DFT results

With r2SCAN+rVV10, we obtain for a perovskite (BaTiO₃)_8 cell with Bi occupying 1 and Na occupying 1 of the Ba positions (zero-stress geometry with Cm symmetry, lowest-energy atomic arrangement found, axes chosen so that apc ≤ bpc ≤ cpc) (remark: this method missed its lab check; functionals give different space groups; the cell is polar, so this may be a frozen ferroelectric's response; its force constants are noisier than usual) a wavenumber of the soft transverse optical phonon polarised along a of 47 cm⁻¹, a b-axis soft-mode frequency of 47 cm⁻¹, a soft-mode frequency along the c axis of 176 cm⁻¹, a relative weight of the soft mode in the phonon part of the permittivity (E ∥ a) of 0.52, a soft-mode fraction of the ionic dielectric constant along b of 0.52 and a relative weight of the soft mode in the phonon part of the permittivity (E ∥ c) of 0.27.